Calculated properties

HSEsol run on HfZr2TiS8 (space group C222) finished: calculated min. direct gap = 0.566 eV
r2SCAN+SOC run on La3NbO7 (space group Pnma), +2.4% biaxial strain in the (100) plane finished: orientationally averaged effective hole mass (harmonic average) = 2.899 m_e
DFT-LDA run on LuB2C2 (space group P4/mbm) finished: calculated VBM–CBM gap = 0.00 eV [experimental value: LuB2C2 (phase not stated): band gap 0 eV (a metal, no gap)]
HSE06 hybrid DFT run on Mg2PSb3 (space group Cmc2_1) finished: electron effective mass = 0.42 m_e
PET-OMat-S (machine-learned potential) run on Y3PbB (space group Pm-3m) finished: bulk modulus = 62 GPa
optB88-vdW run on Rb3RhO4 (space group I4/mmm) finished: density of states within about 0.2 eV of the Fermi energy = 0.533 states/eV per atom, spin polarization around the Fermi energy = 98.99 %, largest atomic spin magnetic moment = 0.899 Bohr magnetons
HSE06 hybrid DFT run on Ag3ScGa2Se6 (space group I-4) finished: density = 5.213 g/cm3, ⟨d_NN⟩ = 2.497 angstrom, unit-cell parameter a = 6.030 angstrom, unit-cell parameter c = 34.41 angstrom, mean Sc-site bond distance (CN = 4) = 2.575 angstrom
SCAN run on Ga4AlAs5 (space group I-4), under biaxial strain of +1.5% in the (001) plane finished: atomic volume = 23.2 Å³ per atom
DFT (PBEsol) run on Gd4BiSbS4 (space group P4/mmm) finished: density = 6.846 g/cm3, ⟨d_NN⟩ = 2.851 angstrom, unit-cell parameter a = 4.393 angstrom, unit-cell parameter c = 13.67 angstrom, mean S-site bond distance (CN = 4) = 2.652 angstrom
HSE06 hybrid DFT run on K4Cu2PSb (space group Amm2) finished: calculated VBM–CBM gap = 1.82 eV
TASK run on lanthanum yttrium oxide (space group R-3), under biaxial strain of -0.75% in the (11-20) plane finished: calculated VBM–CBM gap = 5.76 eV
PET-OMat-S (machine-learned potential) run on CuCo5 (space group Cmmm) finished: ΔE_f = 0.08 eV per atom
r2SCAN meta-GGA run on Cs2PbF2Cl4 (space group I4/mmm) finished: ΔE_f = -1.92 eV per atom
r2SCAN meta-GGA run on CrTa4NbSi6 (space group P2/m) finished: polycrystalline longitudinal sound velocity = 5.093 km/s, v_t (polycrystal) = 2.651 km/s, elastic-constant Debye temperature T_D = 345.6 K
PET-OMat-S (machine-learned potential) run on NaGaS2 (space group I-42d) finished: bulk modulus = 35 GPa
TM run on CuGa3As2Se2 (space group P-4m2) (remark: doubtful: the gap is so narrow that the bands may be inverted) finished: orientationally averaged effective hole mass (harmonic average) = 0.110 m_e